{"formula": "hafnon (hafnium silicate)", "case": "Sb(Hf), charge 0, spin 1/2, about D2d symmetry, nucleus: O with 1 Si at 1.62 Å and 2 Hf at 2.11 to 2.27 Å, 4.54 Å from the atom with the most spin, mean of 4 alike", "xc": "DFT-HSE06", "remark": "this charge is never the stable one", "smallest-magnitude principal value of the ¹⁷O hyperfine tensor [MHz]": -5.18, "intermediate-magnitude principal value of the ¹⁷O hyperfine tensor [MHz]": -5.24, "principal component of A(¹⁷O) with the largest absolute value [MHz]": -10.7, "core correction A_1c to the ¹⁷O Fermi-contact hyperfine coupling [MHz]": 1.35}
{"formula": "Cl at the Σ9 (114)[1-10] symmetric tilt grain boundary in bcc W", "case": "interstitial, 1.17 solute atoms per nm²", "xc": "DFT-r2SCAN", "closest Cl-W approach [Å]": 2.35, "chlorine solute charge by Bader partitioning [e]": -0.94, "additional expansion perpendicular to the boundary plane vs. the clean boundary [Å]": 0.11}
{"formula": "(0001)-oriented wurtzite Al0.67Sc0.33N between short-circuited titanium-terminated TiN(111) electrodes", "case": "8 cation planes thick, ordered alloy with zigzag chains of the rarer cation, rock-salt TiN strained to fit the film, abrupt single-domain model, with Al in place of all the outermost cations at its top interface, polarized away from the top interface", "xc": "LDA on r2SCAN+rVV10 geometries", "remark": "not checked against measurements; the electrode is strained by up to 5.6%", "ΔΦ_Bn (top interface, vs. stoichiometric interface) [eV]": -0.08}
{"formula": "otherwise adsorbate-free InP(110) surface", "case": "reaction Cl* + H* → HCl(g) (recombinative desorption) at two top atoms that face each other across a trough (In-Cl and P-H), periodic surface cell, 1.47 nm²", "xc": "transition-state theory on HSE06-D3(BJ)//r2SCAN+rVV10", "remark": "r2SCAN+rVV10 missed its lab check on barriers; the products lie above the transition state; the saddle may be that of another motion", "log10 k (k in s⁻¹) at 400 °C": 6.2, "log10 k (k in s⁻¹) at 550 °C": 7.6, "log10 k (k in s⁻¹) at 700 °C": 8.6}
{"formula": "a 6-atom Mg cluster on monolayer 1T-PtSe2", "case": "unreacted with the surface", "xc": "rev-vdW-DF2", "remark": "the same calculation in r2SCAN+rVV10 missed its lab check; a larger cell may hold a lower, longer shape; rests on an intact structure that is metastable against reacting with the surface; the flat form isn't level", "energy difference between heaped or upright and flat-lying structures (former minus latter) [eV]": -0.20}
{"formula": "amorphous ternary oxide containing indium and zinc in a mole ratio of 1 to 5", "case": "H atom (neighbours Zn at 1.63 Å (which has 3 O), Zn at 1.68 Å (4 O); nearest O at 2.49 and 2.75 Å) at an O vacancy holding two H (charge 0; as two H on metals; the missing O was bonded to 4 Zn; nearest metals Zn at 1.9 Å, Zn at 1.9 Å, Zn at 2.3 Å, Zn at 2.4 Å and Zn at 3.1 Å)", "xc": "DFT-r2SCAN", "remark": "such values missed their lab check, which had only other elements; a learned potential made the glass", "²H quadrupole coupling constant C_Q [MHz]": 0.090, "asymmetry η_Q of the quadrupole coupling tensor": 0.09}
{"formula": "H_i near the Al2SiO5/GaN(0001) interface", "case": "Al2SiO5/GaN(000-1) (N face) interface 2, 5.1 Å into the GaN, 1 N bonded at q = +1, 3 Ga bonded at q = -1", "xc": "DFT-HSE06", "remark": "one site in one model", "net magnetic moment (spin only) in charge state -1 [μB]": 0.00, "d(H–Ga), shortest bond of the H atom, q = -1 [Å]": 1.787, "IAO charge of the H atom, charge state -1 [e]": -0.24}
{"formula": "bare GaN(10-10)", "case": "band of the rock of CH3 bonded to N (the 3rd highest in wavenumber of 3 such; one mode per cell) at the reacting site after the step SiMe3(NMe2) → SiMe3* + NMe2*, 1.0 nm² cell", "xc": "rev-vdW-DF2", "remark": "the product may have lower forms", "band position (harmonic approximation) [cm^-1]": 1034}
{"formula": "amorphous In-Ga oxide (In:Ga = 1:5)", "case": "Ga atom (bonded to 5 O; 3.90 Å from the defect) at an O vacancy with one H 2.2 Å away (charge -1; as H on metal; the missing O was bonded to 3 Ga; the metals nearest to the vacant site are Ga at 1.5 Å, Ga at 1.6 Å, Ga at 2.2 Å, In at 3.2 Å and Ga at 3.4 Å)", "xc": "DFT-r2SCAN", "remark": "not checked against measurements; a learned potential made the glass; metals trap two of the electrons, and in HSE06 such forms are almost never as stable as charge +1; without the cell's charged background, about 0.2 eV higher per unit of positive charge; with the core hole its sign may differ", "initial-state gallium 1s core-electron binding energy minus its mean value in the film without defects [eV]": 0.34, "initial-state Ga 1s core-level binding energy shift relative to the same atom in the defect-free structure [eV]": -0.01}
{"formula": "wurtzite ZnS with 41.7% Mg on the cation sublattice", "case": "fully relaxed, single Zn28Mg20S48 SQS, single domain", "xc": "r2SCAN+rVV10", "remark": "not checked against measurements", "piezoelectric stress coefficient e33 [C/m2]": 0.41, "piezoelectric stress coefficient e31 [C/m2]": -0.22, "piezoelectric stress coefficient e15 [C/m2]": -0.18, "e31,eff of a substrate-clamped thin film [C/m2]": -0.38}
{"formula": "zirconium-doped, cation-deficient Al0.75Sc0.25N, hexagonal BN-like polymorph with planarity enforced, 6.25% dopant and 2.08% compensating vacancies on cation sites", "case": "epitaxial constraint: wurtzite-phase (0001), biaxial strain +1%, single quasirandom configuration, Al32Sc12Zr3N48", "xc": "DFT (LDA)", "remark": "not checked against measurements", "energy above the wurtzite film [meV per formula unit]": 105.3}
{"formula": "SiH4 adsorbate on Si-terminated Mo3Si(110) bearing 7.4 Br atoms nm⁻²", "case": "cell cross-section 1.35 nm^2", "xc": "RPBE//rev-vdW-DF2", "remark": "the same calculation in rev-vdW-DF2 missed its lab check on clean surfaces; it binds differently on the clean surface", "shift in adsorption energy vs. the clean surface (positive if weaker) [eV]": 0.93}
{"formula": "amorphous ternary oxide containing gallium and zinc in a mole ratio of 5 to 1", "case": "Ga atom (bonded to 4 O at 1.83 to 1.89 Å), pristine, quenched model 7", "xc": "DFT-r2SCAN", "remark": "such values missed their lab check; a learned potential made the glass", "nuclear quadrupole coupling constant C_Q of ⁷¹Ga [MHz]": -19.5, "asymmetry η_Q of the quadrupole coupling tensor": 0.84}
{"formula": "wurtzite aluminum nitride", "case": "Ir(Al), charge 0, spin 1, about C3v symmetry, nucleus: N with 4 Al at 1.87 to 1.90 Å, 4.79 Å from the atom with the most spin, mean of 6 alike", "xc": "DFT-HSE06", "p-orbital spin population in the atom's PAW sphere [electrons]": 0.006}
{"formula": "tetragonal strontium titanate", "case": "Ir(Ti), charge 0, spin 1/2, about C1 symmetry, nucleus: Ir with 6 O at 1.95 to 2.01 Å, part of the defect and with the most spin", "xc": "DFT-HSE06", "remark": "transition-metal guests' couplings missed their lab check; much of the isotropic part may be the PAW potential's error; the PAW potential made test molecules' isotropic parts too large; some of the distortion may be the host's own; the orbital term is left out, and may be large; the isotropic part lacks core polarization; in a test radical the isotropic part was over 25% off the all-electron value", "¹⁹³Ir isotropic hyperfine parameter a [MHz]": -81.1}
{"formula": "monoclinic ZrO2", "sg": "P21/c", "case": "Mg on Zr's site next to Y on Zr's site, in its lowest form at each charge", "xc": "DFT-HSE06", "remark": "not checked against measurements", "minimum principal component of the elastic dipole tensor, charge state -1, Fermi level at the valence band maximum (positive for expansion) [eV]": -1.6, "elastic dipole P_mid (intermediate eigenvalue, positive for outward expansion of the crystal), charge -1, E_F = VBM [eV]": 3.9, "largest principal elastic dipole component, q = -1, Fermi level referenced to and set at the VBM (positive sign for lattice dilation) [eV]": 15.3}
{"formula": "beta-Ga2O3", "sg": "C2/m", "case": "N on O's site next to S on O's site, in its lowest form at each charge", "xc": "DFT-HSE06", "remark": "not checked against measurements", "ΔE^f (q = +3, E_F = E_v, hydrostatic, ΔV/V_0 = -1.5%) [meV]": 250, "ΔE^f (q = +3, E_F = E_v, hydrostatic, ΔV/V_0 = +1.5%) [meV]": -256, "formation enthalpy change of the defect in charge state +3 with -2% equibiaxial strain in the (001) plane, Fermi energy at the valence-band edge [meV]": 197, "formation enthalpy change of the defect in charge state +3 with +2% equibiaxial strain in the (001) plane, Fermi energy at the valence-band edge [meV]": 114, "strain-induced shift in formation energy for charge state q = +3 with E_F at the valence band maximum, uniaxial stress along [100], ε = -1% [meV]": -22, "strain-induced shift in formation energy for charge state q = +3 with E_F at the valence band maximum, uniaxial stress along [100], ε = +1% [meV]": 30}
{"formula": "O₂Si≡Si• centre near the SiO2/Si(110) interface", "case": "1.4 Å into the amorphous SiO2 from interface 1, total charge -1, reaction: Si-H → bare Si + H in a nearby bond", "xc": "DFT-HSE06", "remark": "one path at one site in one model; the bonds that change differ from those named; this method missed its lab check", "energy of the transition state relative to the neutral passivated site alone and an electron at the conduction edge of Si [eV]": 3.47}
{"formula": "(101)-oriented α-cristobalite SiO2 with 4.9 × 10¹⁴ surface OCH3 groups/cm²", "case": "Cl atom (in AlCl2; bonded to Al; one of 2 alike) of reacted AlCl3 (split into AlCl2 (on O) and CH3Cl (with CH3 from the slab, with no bond to the surface)), coverage = 0.61/nm2", "xc": "r2SCAN+rVV10", "remark": "other products may be lower", "Cl–Al bond length [Å]": 2.11, "z coordinate relative to the highest non-hydrogen atom of the slab without adsorbate [Å]": 0.7}
{"formula": "gaseous InMe2(OH)", "case": "name: hydroxodimethylindium", "xc": "binary-encounter-Bethe (BEB) theory on G0W0 levels//ωB97X-D3(BJ)", "remark": "not checked against measurements", "electron-impact total ionization cross section (TICS) at 10 eV [Å²]": 0.0320, "electron-impact total ionization cross section (TICS) at 12 eV [Å²]": 0.558, "electron-impact total ionization cross section (TICS) at 15 eV [Å²]": 1.80, "electron-impact total ionization cross section (TICS) at 20 eV [Å²]": 4.63, "electron-impact total ionization cross section (TICS) at 30 eV [Å²]": 8.60, "electron-impact total ionization cross section (TICS) at 50 eV [Å²]": 12.1}
{"formula": "fivefold site on the (100) surface of ScF3", "case": "top Sc atom (originally bonded to 5 F) carrying 1 OiPr (the surface has 1 F fewer), 1.62 nm^2 surface supercell", "xc": "r2SCAN+rVV10", "remark": "includes a rearrangement of the surface", "Bader charge on Sc [e]": 2.23, "Q_Bader(ligands, total) [e]": -0.61, "outward relaxation of the Sc atom [Å]": 0.01, "smallest bond length linking the scandium atom to the surface [Å]": 1.95, "no. of Sc-surface bonds left": 4}
{"formula": "Au atom occupying an W site in amorphous Ni55W45", "case": "mean value over the sites sampled", "xc": "DFT-r2SCAN", "remark": "this method missed its lab check; a learned potential made the glass; only 1 site gave a value; sites were chosen for an easy hop of the host's atom", "vacancy-mechanism activation energy referenced to W self-diffusion, ΔE_m − E_b with E_b positive for attraction [eV]": -0.97}
{"formula": "InAs (F-43m) with N on 1.56% of the As sites (2.8×10²⁰ cm⁻³)", "case": "periodic array of neutral dopants, at the undoped r2SCAN+rVV10 lattice, no spin-orbit coupling", "xc": "DFT-r2SCAN", "remark": "the same calculation in HSE06 missed its lab check; the doped cell's gap is inverted; the doped cell is a semimetal", "calculated doped-minus-undoped band gap difference using the host-like band edges [eV]": -0.169}
{"formula": "wurtzite zinc oxide", "case": "In(Zn)-Li(Zn), charge 0, atom: O with 2 Zn at 1.96 Å, 1 Li at 2.00 Å and 1 In at 2.02 Å, 2.0 Å from the defect", "xc": "HSE06 ΔSCF on r2SCAN geometries", "remark": "such values missed their lab check", "E_B(O 1s) − E_B(O 1s, perfect crystal) [eV]": -0.05}